DFT results

Y2In2Se5S (Cm), -3% uniaxial strain along [001] | r²SCAN+D3(BJ)-ATM | total energy per atom referenced to zero strain 4.664 meV/atom | axial stress under uniaxial loading (tensile positive) -1.687 GPa
ilmenite-type lithium metaniobate, shear strain of +1.5% between the [1-100] and [11-20] directions | r2SCAN | total energy per atom referenced to zero strain 0.450 meV/atom | shear stress 0.865 GPa
SnMgSe2 (P6_3mc, #186), +1.6% uniaxial deformation along [1-100], cell otherwise fixed | rVV10 | total energy per atom referenced to zero strain 1.183 meV/atom | axial stress under uniaxial loading (tensile positive) 0.802 GPa
Mg2ZnN2 (I4/mmm), +2% uniaxial strain along [100] | r2SCAN | total energy per atom referenced to zero strain 3.571 meV/atom | axial stress under uniaxial loading (tensile positive) 4.857 GPa
GaAlPAs (R3m, #160), [0001] axis strained uniaxially by -2% | PET-MAD-S 1.6+D3(BJ) (machine-learned potential) | total energy per atom referenced to zero strain 3.722 meV/atom | axial stress under uniaxial loading (tensile positive) -2.833 GPa
BiGaO3 (Pcca, #54), [001] axis strained uniaxially by +2.4% | r2SCAN | total energy per atom referenced to zero strain 1.747 meV/atom | axial stress under uniaxial loading (tensile positive) 1.677 GPa
CdCN2 (R-3m), +1.5% uniaxial strain along [11-20] | r²SCAN+rVV10 | total energy per atom referenced to zero strain 0.753 meV/atom | axial stress under uniaxial loading (tensile positive) 1.229 GPa
1T-titanium disulphide (P-3m1, #164), shear strain of +2.25% between the [11-20] and [1-100] directions | r²SCAN+D3(BJ)-ATM | total energy per atom referenced to zero strain 1.871 meV/atom | shear stress 1.378 GPa
zinc-blende GaSb (F-43m), +3% biaxial strain in the (110) plane, other dimensions held | LDA | total energy per atom referenced to zero strain 19.46 meV/atom | average in-plane stress (tensile positive) 3.524 GPa
Y2SiMoO8 (I-4, #82), -1.2% (001) biaxial strain | PBEsol | total energy per atom referenced to zero strain 3.508 meV/atom | average in-plane stress (tensile positive) -4.142 GPa
B3P2Sb (P3m1), +1.5% biaxial strain in the (0001) plane, other dimensions held | PET-OMat-S (machine-learned potential) | total energy per atom referenced to zero strain 6.325 meV/atom | average in-plane stress (tensile positive) 4.725 GPa
Th2N2Se (P-3m1, #164), [1-100] axis strained uniaxially by -2% | LAK | total energy per atom referenced to zero strain 3.763 meV/atom | axial stress under uniaxial loading (tensile positive) -2.795 GPa
Rb2ZrCl2I4 (C2/m), +0.5% biaxial strain in the (001) plane | PBEsol | total energy per atom referenced to zero strain 0.163 meV/atom | average in-plane stress (tensile positive) 0.140 GPa
SbAsN6 (R3, #146), +1.5% uniaxial deformation along [11-20], cell otherwise fixed | PBEsol | total energy per atom referenced to zero strain 1.060 meV/atom | axial stress under uniaxial loading (tensile positive) 1.872 GPa
CuAgHgSnS4 (I-4), +2.25% biaxial strain in the (001) plane | PBEsol | total energy per atom referenced to zero strain 3.817 meV/atom | average in-plane stress (tensile positive) 1.220 GPa
La6AsP3Se2 (C2, #5), +1.6% (100) biaxial strain | PET-OMat-S (machine-learned potential) | total energy per atom referenced to zero strain 4.457 meV/atom | average in-plane stress (tensile positive) 1.569 GPa
Cs2SeI4 (I4/mmm), +3% biaxial strain in the (001) plane | LDA | total energy per atom referenced to zero strain 3.671 meV/atom | average in-plane stress (tensile positive) 0.422 GPa
MgCdSe2 (P-4m2, #115), -2.4% (001) biaxial strain | MACE-MPA-0 (machine-learned potential) | total energy per atom referenced to zero strain 4.542 meV/atom | average in-plane stress (tensile positive) -1.082 GPa
In7P6Sb (R3m, #160), shear strain of +3% between the [1-100] and [11-20] directions | r2SCAN | total energy per atom referenced to zero strain 2.405 meV/atom | shear stress 1.000 GPa
Sc3Pd2Ni (P4/mmm), -3% uniaxial strain along [110] | OFR2 (remark: doubtful) | total energy per atom referenced to zero strain 5.495 meV/atom
Sr2H4SeS3 (Cm, #8), [001] axis strained uniaxially by -1% | rVV10 | total energy per atom referenced to zero strain 0.133 meV/atom | axial stress under uniaxial loading (tensile positive) -0.185 GPa
GaAlN2 (P4/mmm, #123), +1% (100) biaxial strain | r2SCAN | total energy per atom referenced to zero strain 3.412 meV/atom | average in-plane stress (tensile positive) 6.254 GPa
Ruddlesden-Popper Ba2SnO4 (I4/mmm), +1.6% biaxial strain in the (001) plane, other dimensions held | PET-OMat-S (machine-learned potential) | total energy per atom referenced to zero strain 5.567 meV/atom | average in-plane stress (tensile positive) 3.154 GPa
MgHg4STe4 (I-4m2, #119), -0.75% (001) biaxial strain | N12 | total energy per atom referenced to zero strain 0.594 meV/atom | average in-plane stress (tensile positive) -0.309 GPa